Calculated properties

Q: What does TASK give for O-deficient site (V_O) with added N close to the a-HfO₂/a-InGaZn₄O₇ interface (depth in a-InGaZn₄O₇ = 6.7 Å, relative to interface 1) (remark: one site in one model; the glass itself may hold the carrier; includes a wider rearrangement of the stack; the same calculation in HSE06 missed its lab check)?
A: The Et − Ev (+3/+2), a-InGaZn₄O₇ is 0.50 eV, the Et − Ev (+2/+1), a-InGaZn₄O₇ is 0.72 eV, the Et − Ev (+2/0), a-InGaZn₄O₇ is 0.74 eV and the Et − Ev (+1/-1), a-InGaZn₄O₇ is 0.76 eV.

Task: estimate the HSE result for oxygen vacancy (V_O) close to the interface between amorphous Al₂O₃ and amorphous InGaZn₄O₇ (at a depth of 5.0 Å in amorphous InGaZn₄O₇ from interface 2, with 1 Ga, 3 In and 1 Zn nearest neighbors) (remark: one site in one model; the glass itself may hold the carrier; not converged with the cell's size; a lower structure may be missing; this method missed its lab check).
Answer: Et − Ev (+2/0), a-InGaZn₄O₇ 2.38 eV, Ec − E(+2/0), amorphous InGaZn₄O₇ 0.09 eV, Et − Ev (+2/0), a-Al₂O₃ 2.63 eV and Ec − E(+2/0), amorphous Al₂O₃ 2.81 eV